* ion-pair process e⁻ + W(CO)(N2) → [W(N2)]⁻ + [CO]⁺ + e⁻ (gas phase): PBE0-D3(BJ)//ωB97X-D3(BJ) (remark: not checked against measurements; a ground state's spin is unsure) thermochemical threshold energy at 0 K 14.68 eV
* gas-phase dissociative ionization e⁻ + BMe2(NSi2H6) → BMe2 + NSi2H6⁺ (rearranged) + 2 e⁻: ωB97M-V//ωB97X-D3(BJ) (remark: not checked against measurements) thermochemical threshold energy at 0 K 11.55 eV